Simulation summary

single Li atom on free-standing monolayer 1H-WS2 with a V_WS6 vacancy complex (one W and its six S neighbours missing)
functional: RPBE on r2SCAN+rVV10 geometries
remark: not checked against measurements; the empty opening is metastable; leaving the opening costs more
barrier to cross the sheet from its landing position: 0.02 eV

diamond cubic Si (Fd-3m), S on Si's site next to interstitial Ni, net spin 1 μB at charge +1 and 0 μB at charge 0, in a metastable form at charge +1
functional: DD-r2SCAN
remark: it has rearranged away from the named sites
mass-weighted displacement ΔQ between charge states +1 and 0: 2.72 amu^½ Å
peak atomic displacement for the +1/0 charge-state pair: 0.24 Å

gaseous SiH(SiH3)2, name: hydridobis(silyl)silicon
functional: CCSD(T)//ωB97X-D3(BJ)
adiabatic ionization potential: 7.38 eV

gas-phase reaction La(vinyl)3 → La(vinyl)2 + vinyl
functional: a collision-limit estimate on PBE0-D3(BJ)
remark: not checked against measurements
log₁₀ of the upper-bound high-pressure-limit rate coefficient in s⁻¹ at 200 °C: -16.1
log₁₀ of the upper-bound high-pressure-limit rate coefficient in s⁻¹ at 300 °C: -10.0
log₁₀ of the upper-bound high-pressure-limit rate coefficient in s⁻¹ at 400 °C: -5.8

amorphous form of Ga2O3, O atom (bonded to 3 Ga; 3.18 Å from the defect) at interstitial H (charge +1; as a hydroxyl; nearest metals Ga at 2.4 Å, Ga at 2.5 Å, Ga at 2.8 Å, Ga at 3.3 Å and Ga at 3.3 Å)
functional: r2SCAN
remark: not checked against measurements; a learned potential made the glass; includes a lasting rearrangement of the glass; without the cell's charged background, about 0.2 eV higher per unit of positive charge; with the core hole its sign may differ
O 1s binding energy shift in the initial-state approximation, relative to the O mean in the pristine film: 0.18 eV
initial-state oxygen 1s core-electron binding energy minus that of the same atom without the defect: 0.12 eV

a-Al2O3 (7.2 OH/nm²), reaction O-H* + MoCp2H2 → O-MoH(C5H5)2* + H2 (MoCp2H2 = bis(cyclopentadienyl)dihydridomolybdenum), surface cell area 1.11 nm², p = 10 Pa
functional: transition-state theory on ωB97M-V//r2SCAN+rVV10
remark: r2SCAN+rVV10 missed its lab check on sticking probabilities; one patch of a glass that a learned potential made; the slab has a lower form; with estimated vibrations
common logarithm of the forward reaction rate coefficient (per second, from the adsorbed state) at 250 °C: -15.4

gas-phase dissociation YCl2(OMe) → YCl(OMe) + Cl
functional: B2GP-PLYP-D3(BJ)//ωB97X-D3(BJ)
remark: not checked against measurements
dissociation energy at 0 K: 5.24 eV

polar orthorhombic (Pca21) HfO2 with Ce on 6.25% of the cation sites, with the dopants filling adjacent cation planes in turn, normal to the polar phase's c axis, stress-free, Hf30Ce2O64 cell, lowest unconstrained path found for polarization reversal in 32 formula units
functional: HSE06 on r2SCAN+rVV10 geometries
remark: not checked against measurements
ferroelectric switching barrier: 72.6 meV per formula unit

gas-phase reaction GaMe2(NMe2) → GaMe(NMe2) + Me
functional: a collision-limit estimate on ωB97M(2)//PBE0-D3(BJ)
remark: not checked against measurements
log₁₀ of the upper-bound high-pressure-limit rate coefficient in s⁻¹ at 200 °C: -17.5
log₁₀ of the upper-bound high-pressure-limit rate coefficient in s⁻¹ at 300 °C: -11.2
log₁₀ of the upper-bound high-pressure-limit rate coefficient in s⁻¹ at 400 °C: -6.8

gas-phase reaction AlH2(SH) → AlH2 + SH
functional: ωB97M(2)//PBE0-D3(BJ)
remark: not checked against measurements
bond dissociation enthalpy, ΔH_298: 407.8 kJ mol⁻¹

clean Ru(0001) surface, reaction C2H3O2* → C2H3O* + O* at a full inhibitor layer of acetic acid (bound by AcOH → C2H3O2* + ½ H2; 7.6 per nm²), in-plane cell area 1.57 nm²
functional: transition-state theory on optB88-vdW//r2SCAN+rVV10
remark: r2SCAN+rVV10 missed its lab check on layers' densities and losses; other bonds change too
log10 k_fwd (k_fwd in s⁻¹) at 250 °C: -13.0

bixbyite indium oxide (Ia-3), migration of the S_{O}–Vac_{O} pair, path: the lowest for long-range travel, charge +2
functional: HSE06
remark: a rival form or path lies close; not checked against measurements
ΔVm (> 0 if the migration barrier rises under compression): 9.0 Å^3
lowest slope of migration energy vs. tensile biaxial strain in the (001) plane among hop orientations: -142 meV/%
rate of change of the diffusion barrier with equibiaxial tensile strain in the (001) plane, highest value over orientations: -55 meV/%
minimum strain derivative of the migration barrier over orientations, uniaxial stress along [110] (tensile strain positive): -120 meV/%
maximum strain derivative of the migration barrier over orientations, uniaxial stress along [110] (tensile strain positive): 38 meV/%

Mg-doped InGaZnO4 (R3m, 25% of Zn sites substituted, 3.1×10²¹ cm⁻³), layered Ga/Zn ordering, periodically repeated neutral impurities, r2SCAN lattice of the pure host crystal, spin-orbit coupling not included
functional: HSE06 on r2SCAN geometries
remark: not checked against measurements
conduction electron group velocity as a fraction of the undoped band's at the filling level for one electron per dopant atom, corrected for folding by the dopant superlattice: 1
spectral weight retained by the unfolded CB at the energy that one electron per dopant would fill it to: 99 %
Mg character of the CB (at EF for 1 e⁻ per dopant): 0.5 %
host CB weight on the substitution site before doping (at EF for one electron per dopant): 2.0 %

orthorhombic iridium monosilicide (Pnma), self-supporting film (orientation (100), thickness 0.55 nm), 6-atomic-layer slab, both surfaces Si-terminated, unrelaxed spacing of 1.00 Å to the subsurface Ir layer, T = 300 K, transport along [001]
functional: PBEsol + non-self-consistent spin-orbit coupling on rescaled r2SCAN geometries
remark: not checked against measurements
ballistic conductance normalised to width: 3.37 G₀/nm
G_ballistic/A: 0.472 ×10¹⁵ S/m²
Sharvin conductance per unit area relative to the bulk value: 1.51
CRTA conductivity divided by the bulk value at identical τ: 1.54

gas-phase dissociative electron attachment e⁻ + SiH2Me → SiHMe + H⁻
functional: B2GP-PLYP-D3(BJ)//ωB97X-D3(BJ)
remark: not checked against measurements
0 K thermochemical threshold energy: 2.38 eV

loss of one H atom from adsorbed SiH4 to the surface, forming SiH3* and H*, on Si-terminated TaSi2(10-12)
functional: rev-vdW-DF2
remark: not checked against measurements
ΔE_rxn (species adsorbed separately): -0.43 eV